Compound  Space group  Case  Functional  Remark  Total magnetization of the cell [μB]  Maximum site-projected spin moment [μB]
AlBN2  P3m1, No. 156  V_N (q = 0) center (next to 1 B), biaxially strained by -1% in the (0001) plane, cell of 36 atoms  GGA-PBEsol  -  0.999  0.239
PbSiO3  Pm-3m  F substituting for O, 1 in 24  GGA-PBE  doubtful  0.389  0.018
ordered W0.5Mo0.5Se2  P-3m1, No. 164  Nb_W center, 1 of 6 replaced  PBE+D3(BJ)  doubtful  0.198  0.036
BrCl7Li2MnNa4  Pmm2, No. 25  far configuration  r²SCAN  -  10  4.459
orthorhombic Ca2Si  Pnma, No. 62  Co_Ca center (4-fold site), 1 of 16 replaced  GGA-PBEsol  doubtful: the moment doesn't fit the electron count, so bands are partly filled on this k-mesh  2.852  1.603
Al2AsInP2  P3m1, No. 156  O_P center (next to 1 Al and 3 In), 1 of 8 replaced  PBE0  doubtful  0.500  0.044
BN  P-6m2, No. 187  Si_N center (site 1 of 2), 1 of 24 replaced  rVV10  -  1  0.122
Hf3N8Si3  R3, No. 146  Ge_N center (next to 2 Si), 1 of 16 replaced  GGA-PBE  -  1  0.127
Al2Ga3InN6  Cm, No. 8  C_N center (next to 3 Al and 1 Ga), 1 of 18 replaced  r2SCAN+D4  -  1  0.348
ordered Hf0.5Ti0.5O2  Cm, No. 8  N_O center (next to 1 Hf and 2 Ti), 12.5% N substitution  GGA-PBE  -  1  0.598
H3ISr2  P-3m1, No. 164  V_I (q = 0) center, simulation box of 24 atoms  GGA-PBE  -  0.972  0.019
moissanite-6H (CSi)  -  P_Si center (site 2 of 3), 1 of 24 replaced  GGA-PBE  doubtful  0.364  0.017